Simulation summary

According to PET-MAD-S 1.6 (machine-learned potential), Y4CSeS2 (P2/m) has a V/N of 21 Å³ per atom. According to HSE06 hybrid DFT, K2In2SiGe3O12 (P1) has a V/N of 13 Å³ per atom. According to SOGGA, ordered Hf<sub>0.5</sub>Zr<sub>0.5</sub>Zn (No. 225) has a V/N of 17 Å³ per atom. At the r2SCAN meta-GGA level, MgZn3Se4 (P-43m) shows a V/N of 24 Å³ per atom.